Simulation summary

Within HSE06 on r2SCAN geometries, an O atom (bonded to 1 In, 2 Ga and 1 Zn; 3.01 Å from the defect) at an O vacancy holding one H (charge -1; as H on metal; the missing O was bonded to 1 In and 3 Zn; nearest metals In at 1.4 Å, Zn at 2.2 Å, Zn at 2.4 Å, Zn at 3.0 Å and In at 3.2 Å) in non-crystalline InGaZnO4 (remark: such values missed their lab check; a learned potential made the glass; metals trap two of the electrons, and in HSE06 such forms are almost never as stable as charge +1; includes a lasting rearrangement of the glass) is found to have a nuclear quadrupole coupling constant C_Q of ¹⁷O of -1.52 MHz.